Simulation summary

Crystal; Case; Functional; Remark; Most stable defect charge state with the Fermi energy at the amorphous InGa3Zn2O8 valence-band edge [e]; Thermodynamically stable charge state for E_F at the a-InGa3Zn2O8 CBM [e]
defect complex of an oxygen vacancy and an added nitrogen atom near the a-HfO2/a-InGa3Zn2O8 heterointerface; 0.7 angstroms inside the InGa3Zn2O8 (amorphous) from interface 1; HSE06 hybrid DFT; "one site in one model; shallow levels aren't counted; includes a wider rearrangement of the stack"; 4; -1
defect complex of an oxygen vacancy and an added sulfur atom near the a-Al2O3/a-InGa3Zn2O8 heterointerface; 0.3 angstroms inside the InGa3Zn2O8 (amorphous) from interface 1; TASK; "one site in one model; shallow levels aren't counted; includes a wider rearrangement of the stack"; 4; 0.00